InAuTe2 in P1, triclinic | r2SCAN+D3(BJ) | energy of formation -0.22 eV/atom
LiNaSe in R-3m, rhombohedral | SCAN (remark: doubtful: it includes the strain energy of another functional's geometry) | energy of formation -1.19 eV/atom
CuAg2Pt3 in P-3m1, trigonal | HSE06 hybrid DFT | energy of formation -0.14 eV/atom
Cd2Zn4Te5Se in Cm, monoclinic | HSE06 hybrid DFT | energy of formation -0.63 eV/atom